Simulation summary

formula & space group & functional & result \\
\hline
SrLaCu2Si2 & P-3m1 & r2SCAN & electrons per atom (filled shells, La 5d) 2.1; band centre from the Fermi level (filled shells, La 5d) -2.39 eV; electrons per atom (filled shells, La 4f) 0.2; band centre from the Fermi level (filled shells, La 4f) -1.43 eV; electrons per atom (filled shells, Cu 3d) 9.7; band centre from the Fermi level (filled shells, Cu 3d) -3.11 eV \\
Al9CrO18B2 & P1, triclinic & r2SCAN+U & electron density of states mass 7.3 m_e; effective density of conduction states at 300 K 5e+20 per cm³; distance to the next conduction band of its spin 0.15 eV; distance to the conduction bottom of the other spin 0.41 eV; hole mass 13 m_e; hole density of states mass 7.3 m_e \\